transition-state theory on optB88-vdW//r²SCAN+rVV10 (no better than guessing on published processes) predicts that the initial uptake of tetrakis(ethylmethylamido)hafnium after the inhibitor aniline (100 Pa; a layer with a one-molecule gap in each cell wherever it stays) on bare W(110) surface versus an amorphous Si3N4 surface with 4.3 NH2 per nm² and 4.3 NH per nm² (precursor at 10 Pa) (remark: r2SCAN+rVV10 missed its lab check on sticking probabilities; first steps on ideal surfaces, not a film's selectivity; one patch of a glass that a learned potential made; the slab has a lower form; this approach missed its lab check on selectivity; uptake on W(110) may be too high) has a log10 of the relative uptake rate on W(110) versus Si3N4 at 150 °C of 0.0, a log10 of the relative uptake rate on W(110) versus Si3N4 at 250 °C of 0.3 and a log10 of the relative uptake rate on W(110) versus Si3N4 at 350 °C of 1.1.

HSE06 on r²SCAN+rVV10 geometries gives TiO2 in the rutile structure with Ca on 1 of the Ti sites and H on 2 of the interstitial sites in 16 formula units (lowest arrangement found, stress-free, space group P1) (remark: not checked against measurements; the rutile cell can't hold a distortion that may lower it) a computed band gap of 3.58 eV.